Calculated properties

Within r²SCAN, a Ga atom (bonded to 5 O; 3.79 Å from the defect) at an O vacancy with one H 4.0 Å away (charge -1; as H on metal; the missing O was bonded to 2 Ga and 2 Zn; the metals nearest to the vacant site are Ga at 1.3 Å, Zn at 1.8 Å, Zn at 2.1 Å, Zn at 3.2 Å and Zn at 3.4 Å) in amorphous Ga-Zn oxide (Ga:Zn = 1:1) (remark: such values missed their lab check; a learned potential made the glass; metals trap two of the electrons) is found to have a C_Q (e²qQ/h) of ⁷¹Ga of 21.0 MHz and an asymmetry parameter of the nuclear quadrupole interaction of 0.16.
A Ga atom (bonded to 4 O; 3.30 Å from the defect) at interstitial H (charge +1; as a hydroxyl; nearest metals Zn at 2.4 Å, Ga at 2.5 Å, Ga at 2.5 Å, In at 2.7 Å and In at 2.8 Å) in amorphous multicomponent oxide with In, Ga and Zn cations in a mole ratio of 1:4:1 was studied in LAK on r2SCAN geometries (remark: such values missed their lab check; a learned potential made the glass), where its C_Q (e²qQ/h) of ⁷¹Ga equals -12.7 MHz.
A Ga atom (bonded to 5 O; 3.32 Å from the defect) at an O vacancy with one H 2.5 Å away (charge -1; as H on metal; the missing O was bonded to 3 Ga; the metals nearest to the vacant site are Ga at 1.1 Å, Ga at 1.6 Å, Ga at 2.5 Å, Ga at 3.1 Å and Ga at 3.4 Å) in amorphous Ga2O3 was studied in r²SCAN (remark: such values missed their lab check; a learned potential made the glass; metals trap two of the electrons), where its C_Q (e²qQ/h) of ⁷¹Ga equals -14.8 MHz and its asymmetry parameter of the nuclear quadrupole interaction equals 0.52.
A Ga atom (bonded to 4 O at 1.82 to 1.90 Å) (the 3rd highest in coupling of 3 such) in indium gallium oxide (amorphous, 1 In per 5 Ga) (quenched, defect-free, sample ID 8) was studied in r2SCAN with semicore states (remark: such values missed their lab check; a learned potential made the glass), where its C_Q (e²qQ/h) of ⁷¹Ga equals 14.0 MHz.
A Ga atom (bonded to 5 O; 2.70 Å from the defect) at interstitial H (charge -1; as a hydroxyl; nearest metals Ga at 2.4 Å, Ga at 2.4 Å, Ga at 2.5 Å, Ga at 2.7 Å and In at 2.9 Å) in indium gallium oxide (amorphous, 1 In per 2 Ga) was studied in r²SCAN (remark: such values missed their lab check; a learned potential made the glass; metals trap two of the electrons, and in HSE06 such forms are almost never as stable as charge +1; includes a lasting rearrangement of the glass), where its C_Q (e²qQ/h) of ⁷¹Ga equals -13.3 MHz and its asymmetry parameter of the nuclear quadrupole interaction equals 0.35.
Within HSE06 on r2SCAN geometries, a Ga atom (bonded to 5 O; 3.71 Å from the defect) at interstitial H (charge -1; as H on metal; nearest metals Ga at 1.6 Å, In at 1.9 Å, Ga at 2.9 Å, In at 3.3 Å and Ga at 3.4 Å) in amorphous multicomponent oxide with In, Ga and Zn cations in a mole ratio of 2:3:1 (remark: such values missed their lab check; a learned potential made the glass; usually not the lowest form at this charge; includes a lasting rearrangement of the glass) is found to have a C_Q (e²qQ/h) of ⁷¹Ga of -10.9 MHz.
Within r2SCAN with semicore states, a Ga atom (bonded to 4 O at 1.82 to 1.88 Å) in gallium zinc oxide (amorphous, 5 Ga per 1 Zn) (quenched, defect-free, sample ID 4) (remark: such values missed their lab check; a learned potential made the glass) is found to have a C_Q (e²qQ/h) of ⁷¹Ga of 14.9 MHz.
A Ga atom (with a share of the trapped electrons; neighbours O at 1.90, 1.92 and 1.94 Å; nearest metal Zn at 2.35 Å; 1.39 Å from the defect) at an O vacancy with one H 4.1 Å away (charge -1; as H on metal; the missing O was bonded to 2 Ga and 1 Zn; the metals nearest to the vacant site are Zn at 1.3 Å, Ga at 1.4 Å, Ga at 2.5 Å, Ga at 3.3 Å and Ga at 3.7 Å) in gallium zinc oxide (amorphous, 2 Ga per 1 Zn) was studied in LAK on r2SCAN geometries (remark: such values missed their lab check; a learned potential made the glass; metals trap two of the electrons; includes a lasting rearrangement of the glass), where its C_Q (e²qQ/h) of ⁷¹Ga equals -27.6 MHz and its asymmetry parameter of the nuclear quadrupole interaction equals 0.11.
A Ga atom (bonded to 4 O; 2.99 Å from the defect) at interstitial H (charge -1; as a hydroxyl; nearest metals Ga at 2.4 Å, Zn at 2.5 Å, In at 2.6 Å, Zn at 2.8 Å and Zn at 2.8 Å) in amorphous In-Ga-Zn oxide (In:Ga:Zn = 1:3:2) was studied in LAK on r2SCAN geometries (remark: such values missed their lab check; a learned potential made the glass; metals trap two of the electrons, and in HSE06 such forms are almost never as stable as charge +1), where its C_Q (e²qQ/h) of ⁷¹Ga equals 18.4 MHz.